{"formula": "bare Rh(111) surface", "case": "reaction C4H9S* → C4H9* + S* at a full inhibitor layer of butanethiol (bound by BuSH → C4H9S* + ½ H2; 7.0 per nm²), cell footprint 0.99 nm²", "xc": "r2SCAN+rVV10", "remark": "r2SCAN+rVV10's magnetism here may be an artefact", "dTS(S–C) of the bond cleaved in the reaction [Å]": 2.32, "lower bound on the magnitude of the imaginary vibrational frequency at the transition state [cm⁻¹]": 153}
{"formula": "bare Cu(111) surface", "case": "reaction C3H4F3S* → C3H4F3* + S* at a full inhibitor layer of CF3C2H4SH (bound by CF3C2H4SH → C3H4SF3* + ½ H2; 6.1 per nm²), cell footprint 1.48 nm²", "xc": "r2SCAN+rVV10", "remark": "a structure isn't fully relaxed", "dTS(S–C) of the bond cleaved in the reaction [Å]": 2.61, "lower bound on the magnitude of the imaginary vibrational frequency at the transition state [cm⁻¹]": 177, "ΔZPE‡ [eV]": -0.06}